First-principles data

formula  case  functional  remark  initial-state O 1s binding-energy shift (relative to its element's mean in the defect-free film) [eV]  initial-state O 1s binding-energy shift (relative to the same atom without the defect) [eV]
a-InGaZnO4 (cooling rate 270 K/ps)  O atom (bonded to 1 In, 1 Ga and 1 Zn; 2.71 Å from the defect) at interstitial H (charge +1; as a hydroxyl; nearest metals Ga at 2.4 Å, In at 2.6 Å, In at 2.8 Å, Zn at 2.9 Å and Ga at 3.1 Å)  r2SCAN meta-GGA  not checked against measurements; a learned potential made the glass; without the cell's charged background, about 0.2 eV higher per unit of positive charge; with the core hole its sign may differ  -0.32  0.02